DFT results

Q: What does r2SCAN give for ScAu2Al2 in I4/mmm (remark: elastically unstable)?
A: The elastic stiffness constant C11 is 73.1 GPa, the elastic stiffness constant C12 is 144 GPa, the elastic stiffness constant C13 is 111 GPa, the elastic stiffness constant C33 is 182 GPa, the elastic stiffness constant C44 is 33.5 GPa and the elastic stiffness constant C66 is 55.9 GPa.